First-principles data

formula & space group & system & method & remark & nearest-neighbor S-O distance (charge state +6) [Å] & off-centre displacement of the S atom at charge +6 [Å] & nearest-neighbor S-O distance (charge state +4) [Å] & off-centre displacement of the S atom at charge +4 [Å] & nearest-neighbor S-O distance (charge state +2) [Å] & off-centre displacement of the S atom at charge +2 [Å] \\
\hline
HfZrO$_{4}$ (hafnium zirconate) & P$\bar{1}$ & S$_{\mathrm{O}}$ defect, ordered alloy, Wyckoff position 2i with 1 Hf, 2 Zr and 1 O neighbors at an average distance of 2.20 Å & DD-RSH-CAM & this charge state isn't settled & 1.49 & 1.31 & 1.59 & 1.92 & 1.67 & 1.41 \\